Formula  Case  Theory  Remark  Energy barrier for the molecule to penetrate the adlayer, relative to the gas phase [eV]
WCl5 adsorbed on Si-terminated tetragonal WSi2(112) precovered with 5.6 I per nm²  1.24 nm² cell  optB88-vdW//rev-vdW-DF2  the layer has a lower arrangement that the search missed; may include a further rebuilding of the surface; a rough estimate, and no saddle; the path's top lies elsewhere  0.57
SiH3CH3 adsorbed on Ni-terminated δ-Ni2Si(100) (axes b < a < c) precovered with 7.6 CH3 per nm²  1.05 nm² cell  RPBE//rev-vdW-DF2  a rough estimate, and no saddle  2.00
Al(C2H5)3(ads) on θ-CuAl2(001) (Al-term., 6.2 I/nm² preadsorbed)  1.46 nm² cell  optB88-vdW//rev-vdW-DF2  a rough estimate, and no saddle  0.93
AlH(CH3)2 adsorbed on Al/Co-terminated CoAl(110) precovered with 6.6 CH3 per nm²  0.91 nm² cell  rev-vdW-DF2  a rough estimate, and no saddle  0.31
Ni(CH2CHCH2)Cp adsorbed on Si-terminated NiSi2(111) precovered with 7.8 Cl per nm²  1.15 nm² cell  RPBE//rev-vdW-DF2  a rough estimate, and no saddle; the path's top lies elsewhere  4.20
TaCl5 adsorbate on the Al termination of Al3Ta(110) with an existing CH3 adlayer (7.2 CH3 nm⁻²)  1.4 nm² cell  optB88-vdW//rev-vdW-DF2  the layer has a lower arrangement that the search missed; a rough estimate, and no saddle; the path's top lies elsewhere  1.61
MoOCl4 on Si-terminated tetragonal MoSi2(112) with 5.6 preadsorbed I atoms per nm²  1.24 nm² cell  r2SCAN+rVV10//rev-vdW-DF2  the search may have missed a lower arrangement of the layer; a rough estimate, and no saddle; the path's top lies elsewhere  0.25
Si3H8 adsorbed on Si-terminated NbSi2(10-12) precovered with 9.1 Cl per nm²  1.53 nm² cell  RPBE//rev-vdW-DF2  the layer has a lower arrangement that the search missed; the search may have missed a lower arrangement of the layer; may include a further rebuilding of the surface; a rough estimate, and no saddle  2.31
IrCl3 adsorbed on Si-terminated IrSi(011) (axes b < a < c) precovered with 7.6 Cl per nm²  1.57 nm² cell  r2SCAN+rVV10//rev-vdW-DF2  a rough estimate, and no saddle; the path's top lies elsewhere  2.61
Si2H6 on the Si-terminated (110) surface of Mo3Si precovered with 7.4 Br/nm²  1.35 nm² cell  optB88-vdW//rev-vdW-DF2  a rough estimate, and no saddle; the path's top lies elsewhere  0.65